Computed values

bilayer of PtSSe (Se-Pt-S from the bottom) on H-MoTe2 midway between AbA BcA and AbA CaB stacking, registry given bottom first, anions in caps, strained to a shared lattice constant a / DFT-LDA (remark: not checked against measurements) / relative energy vs. AbA BcA stacking 29.04 meV per unit cell / spacing of the atomic planes bounding the van der Waals gap 3.245 Å / change in electrostatic potential from the bottom vacuum to the top vacuum -833.3 mV